Calculated properties

[PBE0-D3(BJ)/SMD//B3LYP-D4] aqueous-phase Si–N bond scission via acidic hydrolysis with H₃O⁺ at the SiF₂-NH site of a SiF₂NH(SiH₂NH)₃ ring cluster representing silicon nitride, explicit solvation by 3 further H2O, 1 mol dm⁻³ etchant, by an associative mechanism (remark: this method missed its lab check): G_rel of the reactant complex (RC) at 25 °C, with the infinitely separated reactants set to zero = 29.6 kJ mol⁻¹, ΔG of TS1 for Si-O bond formation at 25 °C with respect to the separate reactants = 51.7 kJ mol⁻¹, Gibbs free energy at 25 °C of adduct intermediate Int1 referenced to the infinitely separated reactants = 18.9 kJ mol⁻¹, free energy of intermediate 2 (an adduct) with respect to the isolated reactants at 25 °C = 11.6 kJ mol⁻¹, G_rel of the 3rd TS (Si-N bond-breaking step, T = 25 °C, zero at isolated reactants) = 28.1 kJ mol⁻¹, Gibbs energy ΔG of the post-reactive complex relative to the reactants at infinite separation (25 °C) = -45.6 kJ mol⁻¹
[PBE0-D3(BJ)/SMD//B3LYP-D4] the aqueous cleavage of the Zr-O bond of Zr(OH)3-OZr(OH)3 (a cluster model of ZrO2) by acid hydrolysis with H3O⁺, 2 further explicit waters, etchant at 1 mol/L, hydrolysis (remark: this method missed its lab check; includes the metal's uptake of water; the metal may hold too few waters; forms with a further bridge, which can be much lower, were left out): G_rel of the reactant complex (RC) at 25 °C, with the infinitely separated reactants set to zero = -72.9 kJ mol⁻¹, Gibbs energy of the activated complex for zirconium–oxygen bond rupture minus that of the isolated reactants at 25 °C = -33.5 kJ mol⁻¹, Gibbs energy ΔG of the post-reactive complex relative to the reactants at infinite separation (25 °C) = -44.0 kJ mol⁻¹
[LC-ωPBE-D3(BJ)/SMD//B3LYP-D4] Si-Si bond-breaking attack of NH₂O⁻(aq) on the SiH(SiH₃)(OH)-SiH₃ cluster model of silicon, explicit solvation by 3 further H2O, 1 mol dm⁻³ etchant, by an associative mechanism (remark: this method missed its lab check): G_rel of the reactant complex (RC) at 25 °C, with the infinitely separated reactants set to zero = -13.8 kJ mol⁻¹, G_rel of the Si–O bond-forming, H-transfer transition state TS1 (25 °C, zero at separated reactants) = 15.0 kJ mol⁻¹, Gibbs free energy at 25 °C of adduct intermediate Int1 referenced to the infinitely separated reactants = -8.3 kJ mol⁻¹, Gibbs free energy of TS2 (Si–Si bond cleavage) relative to the separated reactants at 25 °C = 33.3 kJ mol⁻¹, ΔG(separated reactants → Int2) at 25 °C, with the bond cleaved and a new substituent on the central atom = 13.7 kJ mol⁻¹, G(TS3, H transfer) − G(isolated reactants) at 25 °C = 11.9 kJ mol⁻¹
[PBE0-D3(BJ)/SMD//B3LYP-D4] peracetic acid oxidation of the Ge–Ge bond of the Ge model cluster Ge(OH)₂F–GeH₃ in water, reactants plus 3 explicit H2O, etchant conc. 1 M, multistep oxidative route (remark: this method missed its lab check): G_rel of the reactant complex (RC) at 25 °C, with the infinitely separated reactants set to zero = 15.4 kJ mol⁻¹, free energy of activation from the separated reactants to the first transition state at 25 °C (Ge–O bond formation with 2 hydrogen transfers) = 60.1 kJ mol⁻¹, Gibbs free energy at 25 °C of adduct intermediate Int1 referenced to the infinitely separated reactants = 35.6 kJ mol⁻¹, relative free energy of TS2 at 25 °C (Ge-O bond formation, separated reactants taken as zero) = 60.0 kJ mol⁻¹, free energy of intermediate 2 (an adduct) with respect to the isolated reactants at 25 °C = 49.4 kJ mol⁻¹, Gibbs energy of the third transition state relative to the separated reactants (Ge-O forms, Ge-Ge breaks and O-O breaks, 25 °C) = 95.0 kJ/mol
[PBE0-D3(BJ)/SMD//B3LYP-D4] F⁻-induced Hf–O bond scission in the HfO₂ model cluster Hf(OH)₃-OHf(OH)₃ in water, pathway with the entering group first bound to the metal, at 1 M etchant with 3 more explicit waters (remark: this method missed its lab check; includes the metal's uptake of water; the metal may hold too few waters; forms with a further bridge, which can be much lower, were left out): G_rel of the reactant complex (RC) at 25 °C, with the infinitely separated reactants set to zero = -44.7 kJ mol⁻¹, ΔG of TS1 for Hf-F bond formation at 25 °C with respect to the separate reactants = -35.4 kJ mol⁻¹, ΔG of the intermediate vs. separated reactants (bond intact, new ligand other than H2O on the metal, 25 °C) = -103.2 kJ mol⁻¹, ΔG(isolated reactants → transition state 2) for cleavage of the Hf–O bond at 25 °C = -50.3 kJ mol⁻¹, Gibbs energy ΔG of the post-reactive complex relative to the reactants at infinite separation (25 °C) = -59.6 kJ mol⁻¹
[LC-ωPBE-D3(BJ)/SMD//B3LYP-D4] HF₂⁻-induced Si–C bond scission in Si(OH)₃–CH₃ (low-k OSG cluster model) in aqueous solution, explicit solvation by 2 further H2O, 1 mol dm⁻³ etchant, by an associative mechanism (remark: this method missed its lab check): G_rel of the reactant complex (RC) at 25 °C, with the infinitely separated reactants set to zero = 9.4 kJ mol⁻¹, ΔG of TS1 for Si-F bond formation at 25 °C with respect to the separate reactants = 60.5 kJ mol⁻¹, Gibbs free energy change for forming the intermediate adduct from the separated reactants at 25 °C = 49.3 kJ mol⁻¹, ΔG‡(TS2) with respect to the separated reactants for Si–C scission with H transfer at 25 °C = 159.9 kJ mol⁻¹, Gibbs energy ΔG of the post-reactive complex relative to the reactants at infinite separation (25 °C) = -83.1 kJ mol⁻¹
[LC-ωPBE-D3(BJ)/SMD//B3LYP-D4] wet-etch step in which aqueous HF₂⁻ and NH₄⁺ together break the Ge-Si bond of the SiGe model GeH(SiH₃)₂-SiH₃, with 3 extra waters treated explicitly, 1 mol L⁻¹ preassembled etchant, direct pathway involving no adduct (remark: this method missed its lab check): G_rel of the reactant complex (RC) at 25 °C, with the infinitely separated reactants set to zero = 23.0 kJ mol⁻¹, ΔG‡ relative to separated reactants (Ge-F forming, Ge-Si breaking, H transfer, 25 °C) = 186.0 kJ mol⁻¹, Gibbs energy ΔG of the post-reactive complex relative to the reactants at infinite separation (25 °C) = 31.6 kJ mol⁻¹
[r2SCAN-D4/SMD//B3LYP-D4] the aqueous cleavage of the Si-Si bond of SiH-Si at a corner of a ten-atom cage cut from silicon and capped with H, as on a (111) face (a cluster model of silicon) by OH⁻, 3 further explicit waters, etchant at 1 mol/L, associative path (remark: this method missed its lab check): G_rel of the reactant complex (RC) at 25 °C, with the infinitely separated reactants set to zero = 28.6 kJ mol⁻¹, ΔG of TS1 for Si-O bond formation at 25 °C with respect to the separate reactants = 55.9 kJ mol⁻¹, Gibbs free energy at 25 °C of adduct intermediate Int1 referenced to the infinitely separated reactants = 35.1 kJ mol⁻¹, ΔG(separated reactants → Int2) at 25 °C, with the bond cleaved and a new substituent on the central atom = 31.7 kJ mol⁻¹, G(TS3, H transfer) − G(isolated reactants) at 25 °C = 44.6 kJ mol⁻¹, Gibbs energy ΔG of the post-reactive complex relative to the reactants at infinite separation (25 °C) = -42.5 kJ mol⁻¹
[ωB97M-V/SMD//B3LYP-D4] aqueous Al-N scission with H₃PO₄ as the etching species (Al(OH)₂(H₂O)-NHAl(OH)₂(H₂O) cluster for AlN), pathway with the entering group first bound to the metal, at 1 M etchant with 3 more explicit waters (remark: this method missed its lab check; includes the metal's uptake of water; the metal may hold too few waters; forms with a further bridge, which can be much lower, were left out): G_rel of the reactant complex (RC) at 25 °C, with the infinitely separated reactants set to zero = -31.7 kJ mol⁻¹, ΔG of TS1 for Al-O bond formation at 25 °C with respect to the separate reactants = -12.8 kJ mol⁻¹, Gibbs energy ΔG of the post-reactive complex relative to the reactants at infinite separation (25 °C) = -110.0 kJ mol⁻¹
[PBE0-D3(BJ)/SMD//B3LYP-D4] aqueous oxidation of the Si-Si bond of Si(OH)3-SiH2PH2 (a cluster model of phosphorus-doped silicon) by peracetic acid, reactants plus 3 explicit H2O, etchant conc. 1 M, multistep oxidative route (remark: this method missed its lab check): G_rel of the reactant complex (RC) at 25 °C, with the infinitely separated reactants set to zero = 12.6 kJ mol⁻¹, G_rel of the Si–O bond-forming, H-transfer transition state TS1 (25 °C, zero at separated reactants) = 75.0 kJ mol⁻¹, Gibbs free energy at 25 °C of adduct intermediate Int1 referenced to the infinitely separated reactants = 57.5 kJ mol⁻¹, free energy of intermediate 2 (an adduct) with respect to the isolated reactants at 25 °C = 44.8 kJ mol⁻¹, ΔG of TS3 relative to separated reactants (Si–O formation, Si–Si and O–O scission, H transfer, 25 °C) = 59.1 kJ mol⁻¹, Gibbs energy ΔG of the post-reactive complex relative to the reactants at infinite separation (25 °C) = -515.9 kJ mol⁻¹
[LC-ωPBE-D3(BJ)/SMD//B3LYP-D4] the aqueous cleavage of the Ge-Ge bond of Ge(OGeH3)(GeH3)2-GeH3 (a cluster model of germanium under its native oxide) by water, 3 further explicit waters, in pure water, associative path (remark: this method missed its lab check): G_rel of the reactant complex (RC) at 25 °C, with the infinitely separated reactants set to zero = 6.5 kJ mol⁻¹, Gibbs free energy at 25 °C of adduct intermediate Int1 referenced to the infinitely separated reactants = 142.1 kJ mol⁻¹, Gibbs free energy of TS2 (Ge–Ge bond cleavage) relative to the separated reactants at 25 °C = 155.8 kJ mol⁻¹, ΔG(separated reactants → Int2) at 25 °C, with the bond cleaved and a new substituent on the central atom = 145.4 kJ mol⁻¹, Gibbs energy ΔG of the post-reactive complex relative to the reactants at infinite separation (25 °C) = 12.8 kJ mol⁻¹
[ωB97M-V/SMD//B3LYP-D4] the aqueous oxidation of the Si-Si bond of SiH2F-SiH3 (a cluster model of silicon) by peracetic acid with HF, 3 further explicit waters, etchant at 1 mol/L, its parts already together, multistep oxidation (remark: this method missed its lab check): G_rel of the reactant complex (RC) at 25 °C, with the infinitely separated reactants set to zero = 18.2 kJ mol⁻¹, Gibbs free energy change for forming the intermediate adduct from the separated reactants at 25 °C = 37.6 kJ mol⁻¹, ΔG‡ of TS2 measured from the separated reactants at 25 °C (Si–O formation with Si–Si and O–O scission and 3 H transfers) = 78.8 kJ mol⁻¹, Gibbs energy ΔG of the post-reactive complex relative to the reactants at infinite separation (25 °C) = -519.3 kJ mol⁻¹
[LC-ωPBE-D3(BJ)/SMD//B3LYP-D4] cleavage of the Si–N bond of the silicon nitride cluster model Si(OH)₃-NHSiH₃ by HF in aqueous solution, 1 further explicit water, etchant at 1 mol/L, associative path (remark: this method missed its lab check): G_rel of the reactant complex (RC) at 25 °C, with the infinitely separated reactants set to zero = 24.9 kJ mol⁻¹, ΔG of TS1 for Si-F bond formation at 25 °C with respect to the separate reactants = 63.3 kJ mol⁻¹, Gibbs free energy change for forming the intermediate adduct from the separated reactants at 25 °C = -15.9 kJ mol⁻¹, ΔG(isolated reactants → transition state 2) for cleavage of the Si–N bond at 25 °C = -4.9 kJ mol⁻¹, Gibbs energy ΔG of the post-reactive complex relative to the reactants at infinite separation (25 °C) = -31.1 kJ mol⁻¹
[ωB97M-V/C-PCM//B3LYP-D4] aqueous cleavage of the Ga-O bond of Ga(OH)2(H2O)-OSn(OH)3 (a cluster model of an oxide of In, Ga, Zn or Sn, such as IGZO or ITO) by H2O2 (keeping its O-O bond), pathway with the entering group first bound to the metal, at 1 M etchant with 3 more explicit waters (remark: this method missed its lab check; includes the metal's uptake of water; the metal may hold too few waters; forms with a further bridge, which can be much lower, were left out): G_rel of the reactant complex (RC) at 25 °C, with the infinitely separated reactants set to zero = -77.9 kJ mol⁻¹, G_rel of the Ga–O bond-forming, H-transfer transition state TS1 (25 °C, zero at separated reactants) = -54.5 kJ mol⁻¹, ΔG(isolated reactants → transition state 2) for cleavage of the Ga–O bond at 25 °C = -23.9 kJ mol⁻¹, Gibbs energy ΔG of the post-reactive complex relative to the reactants at infinite separation (25 °C) = -48.5 kJ mol⁻¹
[LC-ωPBE-D3(BJ)/SMD//B3LYP-D4] Si(OH)₃-OH + OH⁻ in water (Si-O bond cleavage), explicit solvation by 2 further H2O, 1 mol dm⁻³ etchant, by an associative mechanism (remark: this method missed its lab check): G_rel of the reactant complex (RC) at 25 °C, with the infinitely separated reactants set to zero = -12.4 kJ mol⁻¹, ΔG of TS1 for Si-O bond formation at 25 °C with respect to the separate reactants = 33.5 kJ mol⁻¹, Gibbs free energy change for forming the intermediate adduct from the separated reactants at 25 °C = 7.1 kJ mol⁻¹, ΔG(isolated reactants → transition state 2) for cleavage of the Si–O bond at 25 °C = 34.4 kJ mol⁻¹, Gibbs energy ΔG of the post-reactive complex relative to the reactants at infinite separation (25 °C) = -18.4 kJ mol⁻¹
[r2SCAN-D4/SMD//B3LYP-D4] the aqueous cleavage of the Sn-O bond of Sn(OH)3-OZn(OH)(H2O)2 (a cluster model of an oxide of In, Ga, Zn or Sn, such as IGZO or ITO) by acid hydrolysis with H3O⁺, 3 further explicit waters, etchant at 1 mol/L, hydrolysis (remark: this method missed its lab check; includes the metal's uptake of water; the metal may hold too few waters; forms with a further bridge, which can be much lower, were left out): G_rel of the reactant complex (RC) at 25 °C, with the infinitely separated reactants set to zero = -138.1 kJ mol⁻¹, ΔGTS (relative to separated reactants, Sn-O breaking, H transfer, T = 25 °C) = -95.6 kJ mol⁻¹, Gibbs energy ΔG of the post-reactive complex relative to the reactants at infinite separation (25 °C) = -114.3 kJ mol⁻¹
[r2SCAN-D4/SMD//B3LYP-D4] TaO(OH)₂–OTaO(OH)₂ + H2O (aqueous Ta–O cleavage, Ta₂O₅ cluster model), hydrolysis in pure H₂O, 3 explicit waters in addition to the reactants (remark: this method missed its lab check; includes the metal's uptake of water; the metal may hold too few waters; forms with a further bridge, which can be much lower, were left out): G_rel of the reactant complex (RC) at 25 °C, with the infinitely separated reactants set to zero = -94.5 kJ mol⁻¹, ΔGTS (relative to separated reactants, Ta-O breaking, H transfer, T = 25 °C) = -39.9 kJ mol⁻¹
[r2SCAN-D4/SMD//B3LYP-D4] aqueous cleavage of the Si-O bond of Si(OSiH₃)₃-OH (a cluster model of SiO₂) by water (helped by acetic acid), explicit solvation by 3 further H2O, 1 mol dm⁻³ etchant, by an associative mechanism (remark: this method missed its lab check): G_rel of the reactant complex (RC) at 25 °C, with the infinitely separated reactants set to zero = 8.0 kJ mol⁻¹, ΔG of TS1 for Si-O bond formation at 25 °C with respect to the separate reactants = 53.4 kJ mol⁻¹, Gibbs free energy change for forming the intermediate adduct from the separated reactants at 25 °C = 48.7 kJ mol⁻¹, ΔG(separated reactants → TS2) for Si–O bond cleavage with 2 transfers of H at 25 °C = 57.8 kJ mol⁻¹, Gibbs energy ΔG of the post-reactive complex relative to the reactants at infinite separation (25 °C) = 14.9 kJ mol⁻¹
[ωB97M-V/SMD//B3LYP-D4] the aqueous cleavage of the Ge-Si bond of Ge(SiH3)(OH)2-SiH3 (a cluster model of SiGe) by HF, no further explicit waters, etchant at 1 mol/L, direct path with no adduct (remark: this method missed its lab check): G_rel of the reactant complex (RC) at 25 °C, with the infinitely separated reactants set to zero = -1.3 kJ mol⁻¹, ΔG‡ relative to separated reactants (Ge-F forming, Ge-Si breaking, H transfer, 25 °C) = 175.9 kJ mol⁻¹, Gibbs energy ΔG of the post-reactive complex relative to the reactants at infinite separation (25 °C) = -49.4 kJ mol⁻¹
[PBE0-D3(BJ)/SMD//B3LYP-D4] the aqueous cleavage of the Si-N bond of Si(NH2)(OH)2-NHSiH3 (a cluster model of silicon nitride) by OH⁻ with N(CH3)4⁺, 3 further explicit waters, etchant at 1 mol/L, its parts already together, associative path (remark: this method missed its lab check): G_rel of the reactant complex (RC) at 25 °C, with the infinitely separated reactants set to zero = -14.6 kJ mol⁻¹, G_rel of the Si–O bond-forming, H-transfer transition state TS1 (25 °C, zero at separated reactants) = 42.3 kJ mol⁻¹, Gibbs free energy at 25 °C of adduct intermediate Int1 referenced to the infinitely separated reactants = 17.8 kJ mol⁻¹, relative Gibbs energy of TS2 (2 H transfers, 25 °C, separated reactants = 0) = 25.3 kJ mol⁻¹, free energy of intermediate 2 (an adduct) with respect to the isolated reactants at 25 °C = -8.0 kJ mol⁻¹, ΔG of TS3 vs. separated reactants (Si-N bond breaking, 2 H transfers, 25 °C) = 44.9 kJ mol⁻¹
[LC-ωPBE-D3(BJ)/SMD//B3LYP-D4] Ga–O bond scission in Ga(OH)₂(H₂O)-OGa(OH)₂(H₂O), a molecular model of Ga₂O₃, via acidic hydrolysis with H₃O⁺ in water, 3 additional explicit water molecules, 1 M etchant, hydrolysis (remark: this method missed its lab check; includes the metal's uptake of water; the metal may hold too few waters; forms with a further bridge, which can be much lower, were left out): G_rel of the reactant complex (RC) at 25 °C, with the infinitely separated reactants set to zero = -11.5 kJ mol⁻¹, Gibbs energy of the activated complex for gallium–oxygen bond rupture minus that of the isolated reactants at 25 °C = 24.5 kJ mol⁻¹, Gibbs energy ΔG of the post-reactive complex relative to the reactants at infinite separation (25 °C) = -0.5 kJ mol⁻¹
[ωB97M-V/SMD//B3LYP-D4] HF₂⁻ attack on a Sc(OH)F(H₂O)-NHSc(OH)₂(H₂O) cluster representing ScN with Sc–N bond rupture in aqueous medium, pathway with the entering group first bound to the metal, at 1 M etchant with 3 more explicit waters (remark: this method missed its lab check; includes the metal's uptake of water; the metal may hold too few waters; forms with a further bridge, which can be much lower, were left out): G_rel of the reactant complex (RC) at 25 °C, with the infinitely separated reactants set to zero = -86.6 kJ mol⁻¹, ΔG of TS1 for Sc-F bond formation at 25 °C with respect to the separate reactants = -56.1 kJ mol⁻¹, ΔG(INT1) at 25 °C relative to separated reactants (scissile bond intact, incoming non-water ligand coordinated to the metal) = -116.7 kJ mol⁻¹, relative free energy of TS2 at 25 °C (Sc-F bond formation, separated reactants taken as zero) = -87.2 kJ mol⁻¹, Gibbs free energy of the second intermediate (bond intact, new non-water ligand on the metal) relative to the separated reactants at 25 °C = -143.9 kJ mol⁻¹, Gibbs free energy of TS3 (Sc-N bond cleavage and H transfer) relative to the separated reactants at 25 °C = -95.3 kJ mol⁻¹
[r2SCAN-D4/SMD//B3LYP-D4] oxidation of the Si–H bond in the silicon cluster model Si(SiH₃)₃–H by HO₂⁻ in aqueous solution, one-step oxidation, [etchant] = 1 M, 6 extra explicit H2O (remark: this method missed its lab check): G_rel of the reactant complex (RC) at 25 °C, with the infinitely separated reactants set to zero = 21.0 kJ mol⁻¹, ΔGTS vs. isolated reactants (Si–O + H–O formation, Si–H + O–O scission, T = 25 °C) = 54.6 kJ mol⁻¹, Gibbs energy ΔG of the post-reactive complex relative to the reactants at infinite separation (25 °C) = -399.2 kJ mol⁻¹
[ωB97M-V/C-PCM//B3LYP-D4] H₃PO₄-mediated Si–N bond hydrolysis in SiF₃–N(CH₃)SiH₃ (SiCN cluster model) in water, explicit solvation by 3 further H2O, 1 mol dm⁻³ etchant, by an associative mechanism (remark: this method missed its lab check): G_rel of the reactant complex (RC) at 25 °C, with the infinitely separated reactants set to zero = 26.8 kJ mol⁻¹, ΔG of TS1 for Si-O bond formation at 25 °C with respect to the separate reactants = 36.8 kJ mol⁻¹, Gibbs free energy at 25 °C of adduct intermediate Int1 referenced to the infinitely separated reactants = 22.5 kJ mol⁻¹, relative Gibbs energy of TS2 (2 H transfers, 25 °C, separated reactants = 0) = 46.2 kJ mol⁻¹, free energy of intermediate 2 (an adduct) with respect to the isolated reactants at 25 °C = -14.8 kJ mol⁻¹, free energy of the Si–O bond-forming transition state TS3 relative to the isolated reactants at 25 °C = 1.8 kJ mol⁻¹